## YTi2Ir3 [P4/mmm]
r2SCAN results
density of states at the Fermi level with spin-orbit coupling: 0.24 per eV per atom
E_coh (SOC): 6.35 eV per atom

## CaIrPtGe2 [I-4m2, no. 119]
r2SCAN results
optical absorption per unit volume of a small spherical particle in water between 400 and 700 nm: 19 μm²/μm³
optical absorption per unit volume of a small spherical particle in water between 700 and 1350 nm: 5.4 μm²/μm³

## Bi2Se3 [R-3c]
r²SCAN shifted to the HSE06 gap + SOC results
theoretical E_onset − Eg: 0.29 eV
E_onset (direct absorption, α = 10/μm): 1.35 eV
direct-transition absorption coefficient α(589 nm): 69 per μm
limiting efficiency of a 0.5-micrometre-thick solar cell based on the direct absorption spectrum: 13.8 %

## TaAgZn2 [P4/mmm, no. 123]
r2SCAN results
stiffness coefficient c11: 247 GPa
stiffness coefficient c12: 77.4 GPa
stiffness coefficient c13: 107 GPa
stiffness coefficient c33: 166 GPa
stiffness coefficient c44: 86.9 GPa
stiffness coefficient c66: 25.3 GPa

## Ni2V3W(PO4)6 [P1, no. 1]
r²SCAN+U results
V/N: 12 Å³/atom

## Co22B6Sb [Fm-3m, no. 225]
r2SCAN results
stiffness coefficient c11: 348 GPa
stiffness coefficient c12: 174 GPa
stiffness coefficient c44: 122 GPa

## NH4La(C2O4)2 [P21/c, no. 14]
HSE06 results
theoretical bandgap energy: 4.9 eV

## BaMnBr6 [C2/c, no. 15]
HSE06 results
theoretical smallest direct gap: 0.88 eV